DFT results

W-site Sb in free-standing 2H-WSe2 single layer by HSE06 hybrid DFT (remark: such sites, shapes and spins missed their lab check) => distance from the Sb atom to its nearest neighbour, Se (charge +1) 2.67 Å, Bader charge of the Sb atom (charge +1) 1.19 e, net spin moment (charge 0) 1 μB, distance from the Sb atom to its nearest neighbour, Se (charge 0) 2.64 Å, Bader charge of the Sb atom (charge 0) 1.14 e, net spin moment (charge -1) 0.0 μB
α-germanium selenide (space group Pnma), Sb_Ge by DD-RSH-CAM => distance from the Sb atom to its nearest neighbour, Se (charge +1) 2.61 Å, displacement of the Sb atom from the lattice site (charge +1) 0.04 Å, distance from the Sb atom to its nearest neighbour, Se (charge -1) 2.62 Å, displacement of the Sb atom from the lattice site (charge -1) 0.92 Å
zinc selenide (ZnSe), Sb_Zn by DD-RSH-CAM => distance from the Sb atom to its nearest neighbour, Se (charge +3) 2.52 Å, displacement of the Sb atom from the lattice site (charge +3) 0.04 Å, distance from the Sb atom to its nearest neighbour, Se (charge +2) 2.60 Å, displacement of the Sb atom from the lattice site (charge +2) 0.03 Å, distance from the Sb atom to its nearest neighbour, Se (charge +1) 2.65 Å, displacement of the Sb atom from the lattice site (charge +1) 0.33 Å